Within rev-vdW-DF2, adsorbed H$_2$O$_2$ on Ir(111) (cyclopentadienyl precoverage 1.9 nm⁻²) (1.61 nm² cell) (remark: the layer has a lower arrangement that the search missed) is found to have a shortest bond from adsorbate O to surface Ir of 2.29 Å, a longest O-H bond length within the adsorbate of 1.00 Å and a O-O bond length within the adsorbate of 1.49 Å.